Calculated properties

free-standing (110)-cut membrane of rutile-structured TiO$_{2}$ (P42/mnm) comprising 4 cationic layers, 2×1 cell, with 2 × (O replaced by 2 F) on each face per 38 Å² cell
functional: r²SCAN+rVV10
remark: not checked against measurements; the k-mesh can miss a band edge
electron affinity E$_{vac}$ − E$_{C}$ (bulk E$_{C}$, avg. of both faces): 6.64 eV

an N vacancy near the interface of Si3N4 on the polar faces of Al0.25Ga0.75N, 3.9 Å into the Al0.25Ga0.75N from interface 1, the metal face, (0001), of Al0.25Ga0.75N against Si3N4, total charge +2, reaction: H in the N vacancy → the vacancy + H on a nearby anion
functional: HSE06
remark: one path at one site in one model; not checked against measurements
activation energy of the forward reaction: 2.26 eV

amorphous InGaZnO$_{4}$ (a-InGaZnO$_{4}$), O atom (bonded to 1 In, 1 Ga and 1 Zn; 3.07 Å from the defect) at an O vacancy holding one H (charge -1; as H on metal; the missing O was bonded to 1 In and 3 Zn; nearest metals In at 1.4 Å, Zn at 2.2 Å, Zn at 2.4 Å, Zn at 3.0 Å and In at 3.2 Å)
functional: r2SCAN
remark: not checked against measurements; a learned potential made the glass; metals trap two of the electrons, and in HSE06 such forms are almost never as stable as charge +1; includes a lasting rearrangement of the glass; without the cell's charged background, about 0.2 eV higher per unit of positive charge; with the core hole its sign may differ
ΔE$_{B}$(O 1s, initial state) with respect to the pristine-film O average: -0.28 eV
O 1s binding energy shift without final-state effects, relative to the same atom in the absence of the defect: 0.05 eV

outward H diffusion at Cu(111), H coverage 15.8 nm⁻² (8 per cell), least strongly bound atom, lowest-energy site at depth 2.15–4.3 Å → lowest-energy subsurface site at depth ≤ 2.15 Å, others stay on the surface
functional: rev-vdW-DF2
remark: not checked against measurements; the saddle leads to a state with another adatom moved
overall activation barrier E$_{a}$ (not ZPE-corrected): 0.17 eV
zero-point energy correction to the barrier: 0.03 eV
frequency factor at 300 °C: 7.3e+12 s⁻¹

electron-induced loss of a singly charged iodine cation from gas-phase NbI$_{3}$ leaving neutral NbI$_{2}$ and 2 free electrons
functional: ωB97M-V//ωB97X-D3(BJ)
remark: not checked against measurements; includes a large, rough spin-orbit shift
0 K thermochemical limit for the reaction: 13.15 eV

Mo2C (Pbcn), interstitial H, under 1 bar of H2, if no compound forms
functional: r2SCAN
remark: not checked against measurements
base-10 logarithm of the solid solubility of hydrogen at 100 °C in atoms per matrix atom: -5.9
base-10 logarithm of the solid solubility of hydrogen at 400 °C in atoms per matrix atom: -4.9
base-10 logarithm of the solid solubility of hydrogen at 800 °C in atoms per matrix atom: -4.4

amorphous mixed oxide of indium, gallium and zinc in the atomic proportions 1:1:2, H atom (neighbours Ga at 1.61 Å (which has 3 O); nearest O at 2.63 and 2.90 Å) at an O vacancy holding one H (charge 0; as H on metal; the missing O was bonded to 1 In, 1 Ga and 2 Zn; nearest metals Ga at 1.8 Å, Zn at 2.3 Å, In at 2.5 Å, Zn at 2.5 Å and Ga at 3.4 Å)
functional: LAK on r²SCAN geometries
remark: a learned potential made the glass; this form is never the stable one in HSE06
s-projected atomic spin population (PAW sphere): 0.009 electrons

antiparallel bilayer of PtS2 on H-MoTe2 in AbA CbA stacking, stacking sequence read from the bottom up, capital letters denote anions, lattice-matched by strain
functional: r²SCAN+rVV10
remark: not checked against measurements
relative stacking energy (AbA BaC set to zero): 13.22 meV per unit cell
interlayer spacing d (between the facing atomic planes): 3.240 Å
out-of-plane potential difference (top minus bottom, in vacuum): -310.7 mV
interlayer C-mode frequency (rigid-layer approximation): 15.1 cm⁻¹
interlayer breathing mode frequency in the rigid-layer approximation: 23.6 cm⁻¹
areal density of electrons transferred from the bottom to the top layer: 9.65 ×10¹² cm⁻²

Y adatom on freestanding 1H-MoS$_{2}$ (monolayer) with a triple S-column vacancy around one ring
functional: rev-vdW-DF2 on r²SCAN+rVV10 geometries
remark: not checked against measurements; leaving the opening costs more
activation energy for penetration of the sheet from the site where it lands: 3.11 eV

gaseous BaH⁺, singlet, cation of: barium monohydride
functional: ωB97X-D3(BJ)
zero-point energy: 0.086 eV
harmonic vibrational frequency: 1394 cm⁻¹

monoclinic ZrO2 (P21/c), Cl on O's site next to interstitial F, charge 0, on the O site with 3 Zr at 2.05 to 2.16 Å, atom: Cl with 4 Zr at 2.48 to 2.90 Å, 1 F at 2.54 Å and 9 O at 2.55 to 3.02 Å, part of the defect
functional: HSE06 ΔSCF on r²SCAN geometries
remark: such values missed their lab check, which had only other elements
Cl 2p binding energy minus that of chlorine substituting for oxygen in charge state +1: -0.52 eV

intermediate in the aqueous cleavage of the Si-C bond of Si(OH)3-C(SiH3)3 (a cluster model of SiC or SiCO) by acid hydrolysis with H3O⁺, 3 further explicit waters, etchant at 1 mol/L, associative path; at this point: adduct
functional: ωB97M-V/SMD//B3LYP-D4
remark: a structure keeps a stray imaginary mode
WBI of the Si–C bond to the leaving group: 0.71
IAO net charge q(Si) of the central atom: 1.79 e
IAO charge on the leaving C: -1.44 e